Q: What does MACE-MPA-0 (machine-learned potential) give for tetragonal strontium titanium tin oxide Sr$_2$TiSnO$_6$ (P4/mcc)?
A: The formation energy is -2.82 eV/atom.

Task: estimate the PET-OMat-S+D3(BJ) (machine-learned potential) result for orthorhombic IrSbS (Pca2$_1$).
Answer: formation energy -0.60 eV/atom

Task: estimate the MACE-MPA-0 (machine-learned potential) result for hafnium tin carbide MAX phase.
Answer: formation energy -0.83 eV/atom

Q: What does PBE+U give for triclinic Cs$_4$FeGe$_2$O$_7$ (P$\bar{1}$)?
A: The formation energy is -1.98 eV/atom.